First-principles data

According to r2SCAN, tetragonal ordered In$_{0.75}$Ga$_{0.25}$N (No. 121) (+3% biaxial strain in the (001) plane) has a cell parameter a of 5.030 angstrom, a cell parameter along the c axis of 9.323 angstrom, a D$_{calc}$ of 6.621 g cm⁻³, a ⟨d$_{NN}$⟩ of 2.055 angstrom, a smallest first-neighbour distance of indium of 2.171 angstrom and a longest In bond length in the first coordination shell of 2.195 angstrom.
According to RPA@r²SCAN, VRu2 (Immm) has a ΔE$_f$ of -0.03 eV/atom.
At the HSE12s level, monoclinic AlWS$_4$ (No. 12) shows a theoretical band-gap energy of 0.55 eV.
According to PBEsol+SOC, VS2 (R-3m) has an electronic density of states near the Fermi level (within about 0.2 eV) of 0.626 states/eV per atom, a largest single-site spin moment (m$_{max}$) of 0.465 Bohr magnetons and a largest magnitude of the atomic orbital moment μ$_L$ of 0.005 Bohr magnetons.
At the LDA level, CaMgVI6 (P312) (+1% biaxial strain in the (0001) plane) shows a theoretical band-gap energy of 1.02 eV.
According to OFR2, orthorhombic aluminum arsenate (No. 65) has an electron band mass of 0.29 m₀.
At the PET-OMat-S (machine-learned potential) level, ZnNiP (I4/mmm) shows a c$_{44}$ of 52.07 GPa, a VRH Poisson's ratio of 0.314, a polycrystalline longitudinal elastic wave velocity v$_l$ of 5.502 km s⁻¹, a polycrystalline shear wave velocity of 2.866 km s⁻¹ and a Θ$_D$ (elastic) of 402.7 K.
According to PBEsol, tetragonal Cd$_2$GeSe$_4$ (No. 82) has a ΔE$_f$ of -0.43 eV/atom.
At the PBEsol level, Si2CGe (I-42d) (-2.25% biaxial strain in the (001) plane, other dimensions held) shows a strain energy per atom of 15.57 meV/atom and a direction-averaged in-plane stress σ$_{ip}$ (positive for tension) of -7.740 GPa.
At the r2SCAN level, CoAg3C6P6 (P-31m) shows a ΔE$_f$ of 1.09 eV/atom.
According to PBEsol+D3(BJ), BaCuZnAl (R3m) has a V/N of 22.3 Å³ per atom.
At the HSE06 level, CuHf2As3 (P-4m2) shows a c$_{33}$ of 207.0 GPa, a c$_{44}$ of 26.02 GPa, a VRH Poisson's ratio of 0.316, a polycrystalline longitudinal elastic wave velocity v$_l$ of 4.411 km s⁻¹, a polycrystalline shear wave velocity of 2.287 km s⁻¹ and a Θ$_D$ (elastic) of 290.4 K.